Calculated properties

optB88-vdW//rev-vdW-DF2 predicts that the reaction 2 Ni(acac)2(g) + 7/2 [Al(N(CH3)2)3]2(g) + 13/2 H2(g) → Ni2Al3(s) + 4 Al(N(CH3)2)2(acac)(g) + 13 HN(CH3)2(g) (acac: acetylacetonate) (remark: this method missed its lab check, putting depositions too far uphill) has an electronic energy of reaction of -0.35 eV, a reaction free energy at 200 °C with each gas at 1 bar of -5.16 eV, a reaction free energy at 300 °C with each gas at 1 bar of -6.33 eV and a reaction free energy at 400 °C with each gas at 1 bar of -7.46 eV.

r2SCAN ΔSCF on r2SCAN+rVV10 geometries predicts that a surface Ir atom (bonded to 9 Ir, and to C of the adsorbate; 0.1 Å above the adsorbate-free surface's top heavy atom) beside the adsorbed product of the step OMe* → H2C=O* + H* (earlier: OMe is adsorbed alone) on pristine Ir(111) (coverage 0.98 × 10¹⁴ cm⁻²) (remark: the product may have lower forms) has an Ir 4f7/2 binding energy (referenced to the Fermi level, calibrated to one measured line) of 60.45 eV, an Ir 4f7/2 BE shift from the substrate signal of -0.36 eV, an initial-state Ir 4f7/2 chemical shift referenced to the substrate signal of -0.50 eV and a ΔBE_final(Ir 4f7/2) vs. substrate peak of 0.14 eV.

HSE06 on r2SCAN geometries predicts that an O atom (bonded to 1 Ga and 2 Zn; 2.82 Å from the defect) (the lower in coupling of 2 such) at an O vacancy holding two H (charge 0; as two H on metals; the missing O was bonded to 2 Ga and 1 Zn; nearest metals Ga at 2.0 Å, Zn at 2.0 Å, Ga at 2.3 Å, Ga at 3.2 Å and Ga at 3.2 Å) in amorphous Ga-Zn oxide (Ga:Zn = 2:1) (remark: such values missed their lab check; a learned potential made the glass) has a ¹⁷O NMR quadrupolar coupling parameter C_Q of 5.50 MHz.

BEEF-vdW on rev-vdW-DF2 geometries gives an ordered monolayer of the alkene C10H20 (C-H* + R-CH=CH2 → C-CH2CH2R*, R = octyl) on diamond(111), with one H on each top C atom (3.65 molecules per nm², 1 per cell) (remark: this kind of calculation missed its lab check; such changes were mostly too negative) a Φ$_{coated}$ − Φ$_{uncoated}$ (step in E$_{vac}$ at zero band bending) of -0.38 eV.

r2SCAN meta-GGA gives an O atom (bonded to 1 Ga and 3 Zn; 2.93 Å from the defect) at interstitial H (charge -1; as H on metal; nearest metals Zn at 1.6 Å, Ga at 1.8 Å, Zn at 2.4 Å, Ga at 3.0 Å and Zn at 3.1 Å) in amorphous Ga-Zn oxide (Ga:Zn = 1:1) (remark: such values missed their lab check; a learned potential made the glass; usually not the lowest form at this charge) a ¹⁷O NMR quadrupolar coupling parameter C_Q of -2.73 MHz and a η$_{Q}$ of 0.71.

transition-state theory with Eckart tunneling on r2SCAN-D4//ωB97X-D3(BJ) gives the gas-phase protolysis Ga(CH3)3 + HN(CH3)2 → Ga(N(CH3)2)(CH3)2 + CH4 (remark: the same calculation in ωB97M-V missed its lab check on rates) a log10 rate constant (cm3 molecule-1 s-1, 100 °C, high-P limit) of -19.5, a log10 rate constant (cm3 molecule-1 s-1, 200 °C, high-P limit) of -18.5, a log10 rate constant (cm3 molecule-1 s-1, 300 °C, high-P limit) of -17.8 and a log10 rate constant (cm3 molecule-1 s-1, 400 °C, high-P limit) of -17.3.

HSE06//r2SCAN+rVV10 gives the reaction OH(surface) + HBr(g) → Br(surface) + H2O(g) on hydroxylated α-Al$_{2}$O$_{3}$(0001) (15.3 nm⁻² bridging OH) with 10.2 nm⁻² of the OH exchanged for Br (lateral cell area of 1.37 nm²) (remark: not checked against measurements; a rebuilt layer, which a real surface needn't reach) a mean ΔE$_{rxn}$ from zero up to this coverage of 0.35 eV and a mean differential reaction energy over the coverage step from 5.1 per nm² to this coverage of 0.39 eV.

r2SCAN+rVV10 predicts that Pca2₁ ZrO$_{2}$ with 12.5% Ti on the cation sites (uniform cation-plane-crossing switching path through Pbcm (oxygen crosses), (111) film, ε$_{biax}$ = -2%, one quasirandom Zr$_{28}$Ti$_{4}$O$_{64}$ cell) has an average relative displacement of anions and cations on polarization reversal of 0.664 Å and a path-averaged dynamical charge of the anion of -2.01 e.

r2SCAN meta-GGA predicts that an O atom (bonded to 2 Ga and 1 Zn at 1.79 to 1.96 Å) in amorphous In-Ga-Zn-O (In:Ga:Zn = 1:4:1) (melt-quench model no. 7, without defects) (remark: such values missed their lab check; a learned potential made the glass) has a ¹⁷O NMR quadrupolar coupling parameter C_Q of 5.14 MHz and a η$_{Q}$ of 0.38.

r2SCAN+rVV10 gives the etch step (*Ge)3Ge(OH) + H2O(g) + NH3(g) → (*Ge)2Ge(OH)2 + *GeH + NH3(g) (H2O breaking the Ge-Ge back bond, with NH3 as the proton's relay) on (111)-oriented germanium in which every top surface atom carries one H atom (periodic slab with a lateral area of 1.25 nm²) a lower limit of the transition-state imaginary vibrational frequency of 928 cm⁻¹.

DFT (PBEsol) gives a (110) superlattice composed of the perovskites SrTiO$_{3}$ and SrZrO$_{3}$ (2/2 layers, relaxed at zero stress, Pc, referred to pseudocubic axes, a ≤ b) (remark: the same calculation in PBEsol on the r2SCAN+rVV10 structure missed its lab check) an optical dielectric constant along the a axis of 5.26, an ε$_{∞}$ along b of 5.26 and a clamped-ion dielectric constant in the c direction of 4.95.

rev-vdW-DF2 gives c-CH(O)CH$_{2}$CH$_{2}$CHCHCH$_{2}$CH$_{2}$CH/Rh(100) a nearest surface Rh distance from adsorbate O of 2.06 Å, a nearest surface Rh distance from adsorbate C of 2.14 Å, a nearest surface Rh distance from adsorbate H of 1.75 Å, an O–C bond length in the adsorbate of 1.43 Å, a longest C–C bond in the adsorbed species of 1.53 Å and a largest C-H bond length inside the adsorbate of 1.21 Å.